First-principles data

Calculations on a (110) film of InSb (about 12 Å thick, with As for the outermost Sb) with PBEsol yield an ionization potential of 4.64 eV. With LDA, we obtain for a two-dimensional structure of 2H-stannic sulfide (number of layers: 1) an ionization potential of 6.88 eV. Experiment gives SnS2 (P-3m1) an ionisation energy of 6.54 eV. Calculations on a two-dimensional structure of germanium(II) telluride with PBE yield an ionization potential of 4.24 eV. With HSEsol, we obtain for a (100) film of MgSiO3 (about 12 Å thick (on the ordered crystal's own axes), with S for the outermost O) an ionization potential of 6.66 eV. Calculations on a sheet of WMoO6 (Pm) (2 layers) with PBE (remark: doubtful) yield an ionization potential of 7.57 eV. With HSE06@PBE, we obtain for ordered AlP0.5As0.5 (11-20) (P3m1, no. 156) (4.0 Å thick layer) an ionization potential of 6.28 eV. With PBE0@PBE, we obtain for InGaAlAs3 (010) (Imm2, no. 44) (4.2 Å thick layer) an ionization potential of 5.99 eV. Calculations on ordered Mg0.25Zn0.75O (010) (Cm, no. 8) (4.9 Å thick layer) with vdW-DF-cx yield an ionization potential of 5.80 eV. Calculations on the (11-20) surface of MgCdSSe (P3m1) (8.3 Å film) with r²SCAN yield an ionization potential of 6.32 eV. Calculations on c-elemental silicon (111) (19.0 Å film with H-terminated surfaces) with HSE06 yield an ionization potential of 5.10 eV. Calculations on 4H-zinc monoselenide (10-10) (P6_3mc, no. 186) (6.9 Å thick layer) with HSE06@PBE yield an ionization potential of 6.32 eV. In the lab, ZnSe (F-43m) shows an ionisation energy of 6.82 eV (vacuum-cleaved surface). With PBE+D3(BJ), we obtain for a two-dimensional structure of 3R-gallium monoselenide (thickness of 2 layers) an ionization potential of 5.46 eV. In experiments on GaSe (phase not stated), the ionisation energy is 5.4 eV.